Calculated properties

Within GGA-PBEsol, ML CuInP₂S₆ (CuInP₂S₆ prototype) (at +2% biaxial strain, in a form with the mobile ion in the middle plane, moved towards the other metal, on the polar form's lattice) (remark: not checked against measurements) is found to have a total energy minus that of the polar form of 210.66 meV per 10-atom cell.

Within RPBE, a perfect crystal of fcc Ir (pulled normal to (113) at 0 K with the lateral lattice held and no shear, in its smallest cell, which allows no slip) (remark: not checked against measurements) is found to have an ideal tensile strength (ITS, max. normal stress) of 45.3 GPa.